{"formula": "Hf2SnGeO8", "sg": "Cmm2", "xc": "hybrid DFT (HSE06)", "calculated band gap Eg [eV]": 4.3}
{"formula": "MgGaAlO4", "sg": "R3m", "xc": "GW (G0W0 from r2SCAN)", "calculated band gap Eg [eV]": 5.5}